Task: estimate the dielectric-dependent PBE0 result for an amorphous Si0.8Al0.2O1.63N0.18/GaN stack (remark: a learned potential made the glass).
Answer: calculated insulator gap 8.224 eV

Q: What does dielectric-dependent PBE0 give for an amorphous Y0.6Mg0.4O1.3/4H-SiC stack (remark: a learned potential made the glass)?
A: The calculated insulator gap is 5.578 eV.

Task: estimate the dielectric-dependent PBE0 result for an amorphous Ho0.6Ta0.4O1.9/GaN stack (remark: a learned potential made the glass; 4f levels left out).
Answer: calculated insulator gap 5.962 eV

Task: estimate the dielectric-dependent PBE0 result for an amorphous Y2O3/GaN stack (remark: a learned potential made the glass).
Answer: calculated insulator gap 5.461 eV

Task: estimate the dielectric-dependent PBE0 result for an amorphous Tb2O3/GaN stack (remark: a learned potential made the glass; 4f levels left out).
Answer: calculated insulator gap 5.160 eV

Q: What does dielectric-dependent PBE0 give for an amorphous Al0.7Ga0.3O1.5/GaN stack (remark: a learned potential made the glass)?
A: The calculated insulator gap is 6.209 eV.

Q: What does dielectric-dependent PBE0 give for an amorphous Ta2O5/SiGe3 stack (remark: a learned potential made the glass; this method failed its lab check)?
A: The calculated insulator gap is 5.679 eV.

Q: What does dielectric-dependent PBE0 give for amorphous Al0.8Ge0.2O1.6 on GaN (remark: a learned potential made the glass)?
A: The calculated insulator gap is 6.796 eV.

Q: What does dielectric-dependent PBE0 give for an amorphous Ti0.8Mg0.2O1.8/GaN stack (remark: a learned potential made the glass)?
A: The calculated insulator gap is 4.950 eV.

Task: estimate the dielectric-dependent PBE0 result for an amorphous Ga0.7La0.3O1.5/GaN stack (remark: a learned potential made the glass).
Answer: calculated insulator gap 5.066 eV

Task: estimate the dielectric-dependent PBE0 result for amorphous Y0.9Nb0.1O0.97N0.42 on GaN (remark: a learned potential made the glass).
Answer: calculated insulator gap 3.967 eV

Task: estimate the dielectric-dependent PBE0 result for amorphous Nb0.7Al0.3O2.2 on GaP (remark: a learned potential made the glass; this method failed its lab check).
Answer: calculated insulator gap 5.797 eV

Task: estimate the dielectric-dependent PBE0 result for an amorphous Mg0.5Nd0.5O0.91N0.23/GaSb stack (remark: a learned potential made the glass; this method failed its lab check; 4f levels left out).
Answer: calculated insulator gap 3.464 eV

Task: estimate the dielectric-dependent PBE0 result for amorphous Sc2Ti2O7 on GaN (remark: a learned potential made the glass).
Answer: calculated insulator gap 5.085 eV

Task: estimate the dielectric-dependent PBE0 result for amorphous La0.8Zn0.2O1.4 on GaN (remark: a learned potential made the glass).
Answer: calculated insulator gap 4.823 eV

Task: estimate the dielectric-dependent PBE0 result for an amorphous LaScO3/Si stack (remark: a learned potential made the glass; this method failed its lab check).
Answer: calculated insulator gap 5.457 eV

Task: estimate the dielectric-dependent PBE0 result for an amorphous La0.8Al0.2O1.5/InGaAs2 stack (remark: a learned potential made the glass; this method failed its lab check).
Answer: calculated insulator gap 5.487 eV

Q: What does dielectric-dependent PBE0 give for amorphous La0.5Mg0.5O0.91N0.23 on GaN (remark: a learned potential made the glass)?
A: The calculated insulator gap is 3.403 eV.

Q: What does dielectric-dependent PBE0 give for an amorphous B2O3/WSe2 monolayer stack (remark: a learned potential made the glass; this method failed its lab check)?
A: The calculated insulator gap is 10.383 eV.

Task: estimate the dielectric-dependent PBE0 result for an amorphous Si0.8In0.2O1.9/Si stack (remark: a learned potential made the glass; this method failed its lab check).
Answer: calculated insulator gap 7.092 eV

Q: What does dielectric-dependent PBE0 give for an amorphous Mg2Nb2O7/GaN stack (remark: a learned potential made the glass)?
A: The calculated insulator gap is 5.680 eV.

Q: What does dielectric-dependent PBE0 give for an amorphous La0.7B0.3O1.5/Si stack (remark: a learned potential made the glass; this method failed its lab check)?
A: The calculated insulator gap is 6.002 eV.

Task: estimate the dielectric-dependent PBE0 result for amorphous Ca0.8Al0.2O1.1 on GaN (remark: a learned potential made the glass).
Answer: calculated insulator gap 5.477 eV

Task: estimate the dielectric-dependent PBE0 result for an amorphous BaO/4H-SiC stack (remark: a learned potential made the glass).
Answer: calculated insulator gap 3.696 eV

Q: What does dielectric-dependent PBE0 give for amorphous Hf2La2O7 on 4H-SiC (remark: a learned potential made the glass)?
A: The calculated insulator gap is 5.764 eV.

Task: estimate the dielectric-dependent PBE0 result for an amorphous Al0.6Hf0.4O1.7/SiGe stack (remark: a learned potential made the glass; this method failed its lab check).
Answer: calculated insulator gap 6.812 eV

Q: What does dielectric-dependent PBE0 give for an amorphous Al0.8La0.2O1.09N0.27/GaN stack (remark: a learned potential made the glass)?
A: The calculated insulator gap is 5.295 eV.

Task: estimate the dielectric-dependent PBE0 result for an amorphous Hf0.7Si0.3O2/4H-SiC stack (remark: a learned potential made the glass).
Answer: calculated insulator gap 6.901 eV

Q: What does dielectric-dependent PBE0 give for an amorphous Si0.7Zr0.3O2/MoS2 monolayer stack (remark: a learned potential made the glass; this method failed its lab check)?
A: The calculated insulator gap is 8.191 eV.

Q: What does dielectric-dependent PBE0 give for an amorphous B0.5Sc0.5O0.91N0.39/GaN stack (remark: a learned potential made the glass)?
A: The calculated insulator gap is 5.498 eV.

Task: estimate the dielectric-dependent PBE0 result for an amorphous La0.7Be0.3O0.82N0.35/GaSb stack (remark: a learned potential made the glass; this method failed its lab check).
Answer: calculated insulator gap 3.418 eV

Task: estimate the dielectric-dependent PBE0 result for an amorphous TaO2.14N0.24/MoS2 monolayer stack (remark: a learned potential made the glass; this method failed its lab check).
Answer: calculated insulator gap 4.781 eV